First-principles data

compound & system & method & density of states within about 0.4 eV of the Fermi level [states/eV per atom] \\
\hline
NiAs-type SnCu & Ag-for-Sn substitution, 1 in 16 & LDA & 0.327 \\